* HgZnS$_2$ (#156): HSE06 volume 22.9 Å³ per atom
* MgCdSSe (#156), at 4 GPa: HSE06 volume 24.1 Å³ per atom
* Fe$_2$CoMn$_2$Ni (#99), on the lattice of Fe2CoPt2Ni: MACE-MPA-0 (machine-learned potential) lowest optical phonon at the zone centre (negative if imaginary) 79.31 cm⁻¹
* Cs2SnH6 (P-3m1): r2SCAN calculated band gap 2.08 eV
* LaYSe$_4$ (#12): HISS calculated band gap 2.80 eV
* KAsF$_4$ (#5): r2SCAN (remark: doubtful) hole mass (harmonic mean over directions) 6.527 m_e
* InAl$_6$N$_7$ (#160), -0.5% uniaxial strain along [0001]: PBEsol (remark: without LO-TO splitting) highest zone-center phonon 862 cm⁻¹
* ZrPtS$_2$Se$_2$ (#12): rVV10 lowest optical phonon at the zone centre (negative if imaginary) -99.28 cm⁻¹
* Mn2CoSn3 (Cmmm): PBEsol+SOC (remark: doubtful: the result may owe much to the strain of another method's geometry) density of states within about 0.2 eV of the Fermi level 0.938 states/eV per atom, largest spin moment on one atom 2.555 μB
* HgZn$_7$S$_4$Se$_4$ (#156): PBEsol hole mass (harmonic mean over directions) 0.254 m_e, shear modulus (Hill average) 27.94 GPa, Young's modulus (Hill average) 73.74 GPa, elastic constant C11 105.4 GPa, elastic constant C12 50.83 GPa
* NaGaGeSe$_3$S (#1): r2SCAN electron effective mass 0.40 electron masses
* InAl$_3$Te$_4$ (#186): DD-RSH-CAM calculated smallest direct gap 2.114 eV